DFT results

With LDA, we obtain for CaCl2 (Fm-3m) a bulk modulus B of 50 GPa.
Calculations on LiI (Fm-3m) with PBE0@PBE yield a computed lowest direct band-gap energy E_dir of 5.970 eV. In experiments on LiI (Fm-3m), the band gap is 6.0 eV.